Computed values

crystal & system & theory & remark & log10 of the rate constant in s⁻¹ for reaction from the adsorbed state at 25 °C & log10 of the rate constant in s⁻¹ for reaction from the adsorbed state at 250 °C & log10 of the rate constant in s⁻¹ for reaction from the adsorbed state at 600 °C \\
\hline
amorphous SiO2 with 4.1 Si-CH3 per nm² & etch step (*O)3Si(CH3) + HF(g) + NH3(g) → (*O)2SiF(CH3) + *OH + NH3(g) (HF breaking the Si-O back bond, with NH3 as the proton's relay), at the Si that starts bonded to O at 1.62, O at 1.64, O at 1.67 and C at 1.85 Å, whose 1.62 Å bond breaks, 1.45 nm² cell & transition-state theory on r2SCAN+rVV10 & this method missed its lab check on barriers; may include the release of crowding strain; one patch of a glass that a learned potential made; one site of one small amorphous model; the products lie above the transition state & 1.6 & 5.8 & 8.1 \\